Within r2SCAN meta-GGA, BaSbO3 in Fm-3m is found to have a magnetic moment of 0.0 μB per atom. Within r2SCAN meta-GGA, CeThN2BrCl (0 0 1) in P4mm is found to have a surface energy of 0.1 J/m². Ag3Te2 in P4/nmm (compare: mixture) was studied in DFT (PBEsol), where its volume in PBEsol equals 24.28 Å³ per atom and its formation energy in PBEsol equals 0.025 eV per atom. Ba2IrPtGa2 in P2_1 was studied in r2SCAN meta-GGA, where its density equals 8.31 g/cm³, its energy above competing phases equals 16 meV/atom, its cohesive energy equals 4.49 eV/atom and its states at Fermi level equals 0.51 per eV per atom. Ba3PbAlF5 in R-3m was studied in r2SCAN meta-GGA, where its volume equals 22 Å³ per atom. Th2PtGe2As (0 0 1) in Imm2 was studied in r2SCAN+rVV10, where its surface energy equals 1.0 J/m². Na3Dy5Cl18 in P3 was studied in r2SCAN meta-GGA, where its density equals 4.26 g/cm³ and its energy above competing phases equals 25 meV/atom. MgPdAs in Pnma was studied in DFT (PBE), where its magnetic moment equals 0.0 μB per atom. AuThN (0001) in R-3m was studied in band alignment in G0W0 (on r2SCAN's bands), where its ionisation energy by G0W0 equals 4.91 eV and its electron affinity by G0W0 at the most stable face equals 4.69 eV. Cu2ZrTe3 in C2/m was studied in HSE06 hybrid DFT, where its theoretical band gap equals 0.3 eV. Within r2SCAN meta-GGA, Pb5Sn4Te10 in C2/m is found to have a formation energy of -0.4 eV per atom. DyCoSi3 (1 0 0) in I4mm (no spin) was studied in r2SCAN meta-GGA, where its surface energy equals 1.4 J/m².